compound  space group  method  result  experiment
MoTl2NaF6  Fm-3m  r2SCAN  density 6.70 g/cm³; energy above competing phases -43 meV/atom; cohesive energy 4.09 eV/atom  density 6.45 g/cm³ (elpasolite, powder)
KVCl6  F-43m  r2SCAN+rVV10  calculated band gap 0.85 eV  -
chromium(III) fluoride  R-3c  HSE06  net magnetic moment 0.00 μB per atom  -
HfGa2Te4  P3m1  HSE06  calculated band gap 0.36 eV  -
Ba3Sn2O5(OH)4  C2/m  r2SCAN+rVV10  bulk modulus 108 GPa  -
Mn7CaO12  Im-3  PBE  net magnetic moment 0.00 μB per atom  -
KCsIBr  Pmma  PBE  net magnetic moment 0.00 μB per atom  -
SnBr3  R-3  r2SCAN+rVV10  volume 31.5 Å³ per atom  -
ZrKRbF6  R3  r2SCAN  volume 21.0 Å³ per atom  -
NiAc2O4  I4/mmm  r2SCAN+U  formation energy -3.01 eV per atom  -
NaTl2GaF6  Fm-3m  HSE06  calculated band gap 5.53 eV  -
MoScO3  R-3  r2SCAN  largest atomic moment 1.49 μB; magnetisation 0.00 T; lead of parallel spins over the best other order -444 meV per magnetic atom  -